Within r2SCAN+rVV10, Sb2TeS2 (C2/m) is found to have an energy offset between the first and second valence bands of 0.01 eV.
MgGeSiO5 (C2/c) was studied in DFT (r2SCAN), where its energy offset between the first and second valence bands equals 0.38 eV.
In2CuAsTe2 (I-4m2) was studied in r2SCAN+rVV10, where its energy offset between the first and second valence bands equals 0.00 eV.
KLiZnH4 (P63) was studied in DFT (r2SCAN), where its energy offset between the first and second valence bands equals 0.00 eV.
Within r2SCAN+rVV10, FrLiI2 (P4/nmm) is found to have an energy offset between the first and second valence bands of 0.00 eV.
PbZnCs2 (Cmcm) was studied in DFT (r2SCAN), where its energy offset between the first and second valence bands equals 0.36 eV.
Within DFT (r2SCAN), Ga2MgTeS6 (C2/c) is found to have an energy offset between the first and second valence bands of 0.05 eV.
CdSrRb2Br6 (P21/c) was studied in r2SCAN+rVV10, where its energy offset between the first and second valence bands equals 0.00 eV.
C28H24O4 (P-1) was studied in r2SCAN+rVV10, where its energy offset between the first and second valence bands equals 0.93 eV.
TaIrSi (F-43m) was studied in DFT (r2SCAN), where its energy offset between the first and second valence bands equals 0.00 eV.
stannite CdCu2GeSe4 (I-42m) was studied in DFT (r2SCAN), where its energy offset between the first and second valence bands equals 0.00 eV.
Within r2SCAN+rVV10, Sn(BF4)2 (C2/m) is found to have an energy offset between the first and second valence bands of 1.46 eV.
Within r2SCAN+rVV10, Zn4CdTe5 (P3m1) is found to have an energy offset between the first and second valence bands of 0.00 eV.
laurionite-type PbOHI was studied in DFT (r2SCAN), where its energy offset between the first and second valence bands equals 0.00 eV.
tetragonal scheelite BiVO4 (I41/a) was studied in DFT (r2SCAN), where its energy offset between the first and second valence bands equals 0.48 eV.
Within r2SCAN+rVV10, TiCs2S3 (Cmcm) is found to have an energy offset between the first and second valence bands of 0.00 eV.
Within DFT (r2SCAN), AcLiSbH (P3m1) is found to have an energy offset between the first and second valence bands of 0.31 eV.
Na[B(OH)3][B3O3F2(OH)2] (P-1) was studied in DFT (r2SCAN), where its energy offset between the first and second valence bands equals 0.00 eV.
Within r2SCAN+rVV10, Rb4Y3ScS8 (R-3m) is found to have an energy offset between the first and second valence bands of 0.00 eV.
C7H7NO2S (P21/c) was studied in r2SCAN+rVV10, where its energy offset between the first and second valence bands equals 0.00 eV.
Within DFT (r2SCAN), HoNaGeO4 (Pnma) is found to have an energy offset between the first and second valence bands of 0.00 eV.
Within DFT (r2SCAN), PbRb4O3 (Pbca) is found to have an energy offset between the first and second valence bands of 0.00 eV.
Within DFT (r2SCAN), DySrF5 (C2/c) is found to have an energy offset between the first and second valence bands of 0.15 eV.
Within r2SCAN+rVV10, C2H6OSe (P-1) is found to have an energy offset between the first and second valence bands of 0.21 eV.